DFT results

1. one Ca atom on substrate-free monolayer 1H-WS2 with a W-centred vacancy including three of its first-shell S atoms (cut from the top face): r2SCAN+rVV10 (remark: not checked against measurements; leaving the opening costs more) energy barrier for penetration through the sheet from above, measured from the landing site 1.20 eV, permeation barrier through the sheet from the lower side, relative to the adsorption site where the atom lands 1.16 eV
2. Ni9LaSi2 (I4_1/amd, #141), crystal structure from r2SCAN: r2SCAN + Boltzmann transport with a constant relaxation time (remark: this method missed its lab check on Hall coefficients for a constant mean free path; so anisotropic that a polycrystal's value can lie far from the mean) ordinary RH at 295 K (H ∥ a, low-field limit, negative if electron-like) 1.10 ×10⁻¹⁰ m³/C, ordinary weak-field Hall coefficient at 295 K with the field along the c axis (negative for electron-like carriers) -3.78 ×10⁻¹⁰ m³/C, directionally averaged low-field Hall coefficient R0 at T = 295 K -0.530 ×10⁻¹⁰ m³/C
3. gaseous P(vinyl)3⁺, doublet, cation of: trivinylphosphine: ωB97X-D3(BJ) E_ZPE 3.537 eV
4. gaseous Si(nPr)Cl, name: chloro(propyl)silicon: r2SCAN-D4//ωB97X-D3(BJ) (remark: this method's mean absolute error is over its lab check's limit) EA (adiabatic) 1.13 eV